Simulation summary

- PtTe/monolayer PbI2: r2SCAN+rVV10 with HSE06 band edges (remark: this method failed a lab check: a barrier's change between two contacts, against spectra) ΦBn 0.442 eV
- Li9Ge4 (Cmcm, #63): DFT (r2SCAN) VLT (10 nm film) 59 %
- Sr12RhAu6 (R-3, #148), Mössbauer hyperfine parameters of 197Au: DFT (r2SCAN) Au quadrupole splitting -1.32 mm/s, Vzz at the Au nucleus -11.6 ×10²¹ V/m², asymmetry parameter η of the Au EFG tensor 0.68
- MgFeZn (Imma, #74): r2SCAN + spin-orbit coupling MAE per unit volume 0.37 MJ/m³, magnetic anisotropy ΔE 0.11 meV per magnetic atom